| Crystal | Space group | System | measured | Method | Remark | Result |
|---|---|---|---|---|---|---|
| Pd4Ag | R-3m | - | - | PBEsol | without LO-TO splitting | highest-frequency Γ mode without LO–TO splitting 219 cm^-1 |
| MgZnO2 | Cmmm | biaxially strained by -0.75% in the (001) plane | - | rigid-ion Morse (force field) | - | elastic strain energy 0.407 meV per atom; mean in-plane stress (negative in compression) -0.670 GPa |
| Pb2LaTaO6 | R-3 | - | - | HSE06 | - | atomic volume 15.6 A^3/atom |
| Ta2W2Nb | I4mm | - | - | HSE06 | - | atomic volume 17.0 A^3/atom |
| SrPdSi3 | I4mm | - | - | PBEsol | - | D(E) averaged from about 0.2 eV below to about 0.2 eV above EF 0.324 states/eV per atom; GH 47.02 GPa; VRH-averaged elastic modulus E 121.5 GPa; C11 143.9 GPa; C12 65.04 GPa; C13 75.49 GPa |
| BaSWO6 | P3 | - | - | PBEsol | - | elastic Debye temperature θD 192.3 K |
| CsAu | Fm-3m | - | - | ωB97X | - | theoretical minimum direct energy gap 6.121 eV |
| AgCuAsO4 | I-4 | +1.5% shear strain between [100] and [001] | - | HISS | doubtful: it relaxed to a cell whose proportions differ from the given one's by over 8% | net magnetization 0.14 μB per atom |
| Heusler MnCo2Si | - | - | saturation moment per atom = 1.23 μB (L2_1 Heusler) | SCAN | - | net magnetization 1.25 μB per atom |
| NbSn3S8 | P-3m1 | - | - | rVV10 | without LO-TO splitting | highest-frequency Γ mode without LO–TO splitting 322 cm^-1 |
| Ag2SiSe3 | Cmc2_1 | - | - | rMS-RPBEl | - | heat of formation -0.18 eV per atom |
| La2MgCd | P4/mmm | - | - | PET-OMat-S (machine-learned potential) | - | GH 14.36 GPa; VRH-averaged elastic modulus E 38.13 GPa; C11 43.39 GPa; C12 34.90 GPa; C13 33.91 GPa; C33 40.14 GPa |
| InAl3N4 | P3m1 | +2.4% biaxial strain parallel to (0001), zero out-of-plane strain | - | HSE06 | - | theoretical minimum direct energy gap 2.590 eV |
| LiCd2GaS4 | I-42m | +3% biaxial strain parallel to (001), zero out-of-plane strain | - | PBEsol | - | elastic strain energy 12.69 meV per atom; mean in-plane stress (negative in compression) 2.863 GPa |
| La2ZnGe | Fm-3m | - | - | SevenNet-l3i5 (machine-learned potential) | - | heat of formation -0.57 eV per atom |
| Ti2Te3 | R-3m | - | - | r2SCAN | - | D(E) averaged from about 0.2 eV below to about 0.2 eV above EF 0.773 states/eV per atom; spin polarization around the Fermi energy 93.28 %; maximum local spin moment 0.977 μB |